At the PBEsol on HSE06 geometries level, a Mg–N defect pair (Mg_Hf–N_O) in hafnium dioxide in Pca21 (q = +2, S = 1/2, 3-fold coordinated O site with a mean Hf–O distance of 2.10 Å, approximate C1 symmetry) (remark: the electron may be partly the host's own) shows an integrated spin density summed over all Hf sites of 0.04 electrons, an integrated spin density summed over all Mg sites of 0.01 electrons, an integrated spin density summed over all N sites of 0.53 electrons and an integrated spin density summed over all O sites of 0.43 electrons.
According to DFT-HSE06, a La–W defect pair (La_Hf–W_Hf) in ordered Hf0.5Zr0.5O2 in Pc (polar orthorhombic phase, Hf and Zr on alternating (001) planes, -1 charge state, spin S = 1, ≈C1 symmetry) has an integrated spin density summed over all Hf sites of 0.02 electrons, an integrated spin density summed over all La sites of 0.00 electrons, an integrated spin density summed over all O sites of 0.41 electrons, an integrated spin density summed over all W sites of 1.51 electrons and an integrated spin density summed over all Zr sites of 0.06 electrons.